{"formula": "gaseous CH3NOSi (SMILES O=C=N[SiH3])", "case": "from the crystal with space group Pnma, 4 formula units per primitive cell", "xc": "rev-vdW-DF2", "lowest harmonic wavenumber [cm-1]": 20}